Computed values

interstitial O in amorphous In-Ga oxide (In:Ga = 3:1), at a site where it rests at charge 0 as a peroxide ion, with O bonded to In at 2.13 Å, In at 2.32 Å, In at 2.38 Å, and O bonded to In at 2.14 Å, In at 2.15 Å, Fermi level at the conduction band minimum, against ½O2 | HISS (remark: a learned potential made the glass; not checked against measurements, and a related check on crystals missed; one site in one model; includes a lasting rearrangement of the glass) | formation energy in charge state -2: -1.67 eV